Calculated properties

- C6H4ClN3 (Fdd2): r2SCAN+rVV10 C 2p orbital occupancy per atom 2.8, occupied C 2p band center relative to the valence band maximum -4.69 eV, H 1s orbital occupancy per atom 0.7, occupied H 1s band center relative to the valence band maximum -5.64 eV, N 2p orbital occupancy per atom 3.1, occupied N 2p band center relative to the valence band maximum -4.74 eV
- Hf4N (Pm-3m, cubic): DFT (r2SCAN) D(EF) 0.86 per eV per atom
- NaMnZr2F11 (C2/m, monoclinic): r2SCAN+U highest spin moment in any atom-centred sphere 4.28 μB
- MnCrN2 (I-42d): DFT (r2SCAN) magnetization M 0.50 Bohr magnetons per atom